First-principles data

formula, case, functional, ¹⁴N Fermi contact hyperfine constant [MHz], ¹⁴N dipolar HFCC A_dip (A∥ = A_iso + 2A_dip) [MHz], ¹⁴N nuclear quadrupole coupling constant [MHz], Voronoi spin population of the atom [electrons]
2H-AlN, "pair made of a substitutional Ca impurity at the Al site and a substitutional Li impurity at the Al site, charge -2, spin 1/2, about Cs symmetry, nucleus: N with 3 Al at 1.82 to 1.83 Å and 1 Li at 1.98 Å, 3.07 Å from the atom with the most spin, mean of 2 alike", DD-PBE0 on HSE06 geometries, 2.42, 1.43, -0.60, 0.025